DFT results

Calculations on monoclinic CoNi3Si4 (Pm, no. 6) (-1.5% equibiaxial strain in (010)) with GGA-PBEsol yield a volume of 12 Å³ per atom.

Calculations on rock-salt CrN (Fm-3m, no. 225) with GGA-PBE (remark: not the ground state) yield a density of 6.133 g/cc, a nearest-neighbor distance averaged over all atoms of 2.075 Å, a lattice parameter a of 4.150 Å and a mean Cr-site bond distance (CN = 6) of 2.075 Å. Experimentally, CrN (Fm-3m) has a density of 6.14 g/cm³ (fcc) and a = 4.14 Å (X-ray diffraction).